| Compound | Symmetry | Case | Functional | Magnetic moment per atom [μB per atom] |
|---|---|---|---|---|
| Lu2Ni12As7 | P-6 | - | PBE | 0.00 |
| Fe2Pt3Pd3 | Cmmm | at 20 GPa | r2SCAN | 1.15 |
| FeMnO2 | C2/m | - | LDA | 0.00 |
| MnSn2O5 | Cmcm | - | r2SCAN | 0.00 |